Calculated properties

H2Ge(NMe2)2 at 130 °C was studied in B3LYP-D3(BJ) energies with OrbMol vibrations in transition-state theory, where its log10 of the oxide selectivity equals 7.99.
GeMe2(NMe2)2, 120 °C was studied in B3LYP-D3(BJ) energies with OrbMol vibrations in transition-state theory, where its log10 of the oxide selectivity equals 13.6.
Within B3LYP-D3(BJ) saddle energies with OrbMol vibrations in transition-state theory, MeSiHCl2 at T = 300 °C is found to have a log10 of the oxide selectivity of -6.07.
Ge(NMe2)Cl3 at 450 °C was studied in B3LYP-D3(BJ) saddle energies with OrbMol vibrations in transition-state theory, where its log10 of the oxide selectivity equals 0.17.
SiH<sub>2</sub>Cl<sub>2</sub> at a temperature of 150 °C was studied in B3LYP-D3(BJ) saddle energies with OrbMol vibrations in transition-state theory, where its log10 of the oxide selectivity equals -5.21.
Ge(NMe2)Cl3 at 400 °C was studied in B3LYP-D3(BJ) saddle energies with OrbMol vibrations in transition-state theory, where its log10 of the oxide selectivity equals 0.15.
the HMe2GeNMe2 precursor at a temperature of 100 °C was studied in B3LYP-D3(BJ) energies with OrbMol vibrations in transition-state theory, where its log10 of the oxide selectivity equals 12.3.
tBu2Si(OMe)2 at 280 °C was studied in B3LYP-D3(BJ) saddle energies with OrbMol vibrations in transition-state theory, where its log10 of the oxide selectivity equals 4.61.
Within B3LYP-D3(BJ) saddle energies with OrbMol vibrations in transition-state theory, B(OMe)2(N1CC1), 450 °C is found to have a log10 of the oxide selectivity of 2.94.
tris(dimethylamino)silane (TDMAS) at 100 °C was studied in B3LYP-D3(BJ) saddle energies with OrbMol vibrations in transition-state theory, where its log10 of the oxide selectivity equals 9.89.